Computed values

Q: What does DFT (PBEsol) give for hexagonal Mn2Ge (space group P63/mmc)?
A: The density of states within about 0.2 eV of the Fermi energy is 0.953 states/eV per atom, the near-E_F spin polarization is -20.04 %, the largest atomic spin magnetic moment is 2.191 μB, the MAE (positive for easy axis) is 0.163 meV/atom, the volumetric magnetocrystalline anisotropy K_mc (positive for easy axis, negative for easy plane) is 2.155 MJ/m³ and the element-resolved orbital moment for the most magnetic element is 0.029 μB.

Task: estimate the r²SCAN+rVV10 result for monoclinic VNiCl4I2 (space group C2/m) (remark: doubtful).
Answer: density of states within about 0.2 eV of the Fermi energy 0.231 states/eV per atom

Task: estimate the r2SCAN meta-GGA result for hexagonal W3Co2Al3 (space group P-62m).
Answer: density of states within about 0.2 eV of the Fermi energy 0.584 states/eV per atom, Hill-averaged shear modulus G_H 69.17 GPa, Hill-averaged Young's modulus 186.8 GPa, C11 252.4 GPa, C12 172.3 GPa and C13 157.4 GPa

Task: estimate the DFT (PBEsol) result for Rh3Sn4 (space group R-3m).
Answer: density of states within about 0.2 eV of the Fermi energy 0.782 states/eV per atom

Task: estimate the r2SCAN meta-GGA result for orthorhombic Cd2PtSn (space group Cmc21) (+1% uniaxial strain along [001]).
Answer: density of states within about 0.2 eV of the Fermi energy 0.328 states/eV per atom, energy relative to the unstrained structure 0.386 meV/atom and uniaxial stress (tension positive) 0.760 GPa

Q: What does r2SCAN meta-GGA give for orthorhombic Nb6Pd3Au (space group Amm2) (remark: doubtful)?
A: The density of states within about 0.2 eV of the Fermi energy is 0.758 states/eV per atom.

Task: estimate the DFT (PBEsol) result for tetragonal Ba2Ag4Sn3P (space group P-4m2).
Answer: density of states within about 0.2 eV of the Fermi energy 0.419 states/eV per atom

Q: What does DFT-LDA give for tetragonal InRhCo2C (space group P4/mmm) (on the lattice of MgRhCo2C)?
A: The density of states within about 0.2 eV of the Fermi energy is 0.454 states/eV per atom and the largest atomic spin magnetic moment is 0.000 μB.